Simulation summary

- α-Ga₂O₃, yttrium-on-gallium substitution (Y_Ga), neutral: DFT-r2SCAN distance from Y to O (the 3 nearest O) 2.11 Å, stretching force constant between Y and O (the 3 nearest O) 11.1 eV/Å², distance from Y to O (the 4th to 6th nearest O) 2.30 Å, stretching force constant between Y and O (the 4th to 6th nearest O) 3.6 eV/Å²